formula; symmetry; case; functional; remark; result
trigonal In2GaSb3; P3m1; -; MS2; doubtful: it includes the strain energy of another functional's geometry; formation energy -0.09 eV/atom
rhombohedral Mg3InGaO6; R3m; [0001] axis strained uniaxially by -3%; MACE-MPA-0 (machine-learned potential); -; volume 12.1 Å³/atom